## InAlSb2 (P-4m2)
PBEsol results
bulk modulus: 48 GPa

## CdZnPbGeO6 (R3)
MACE-MPA-0 (machine-learned potential) results
bulk modulus: 134 GPa

## NiPd2Co (No. 10)
PET-OMat-S (machine-learned potential) results
bulk modulus: 165 GPa

## Cd3Mg2STe4 (No. 8)
PET-MAD-S 1.6 (machine-learned potential) results
bulk modulus: 40 GPa

## W6CoCu (Pm-3)
EAM (force field) results
bulk modulus: 261 GPa

## Sc3AlN4 (Pmmm)
PBEsol results
bulk modulus: 220 GPa

## MnFe5O8 (No. 216)
SevenNet-l3i5 (machine-learned potential) results
bulk modulus: 103 GPa

## Pd2KAs2 (No. 123)
PET-OMat-S (machine-learned potential) results
bulk modulus: 59 GPa

## GaAlIn2S6 (No. 146)
MACE-MPA-0 (machine-learned potential) results
bulk modulus: 72 GPa

## cubic cesium lead chloride
PBEsol results
bulk modulus: 25 GPa
lab value: bulk modulus 20.5 GPa (cubic perovskite, single crystal, 323 K, adiabatic, Hill average from single-crystal elastic constants, ultrasonic pulse)

## Mg3Zn3S5Se (P3m1)
PET-MAD-S 1.6 (machine-learned potential) results
bulk modulus: 63 GPa

## LiWRu2 (Fm-3m)
PBE results
bulk modulus: 225 GPa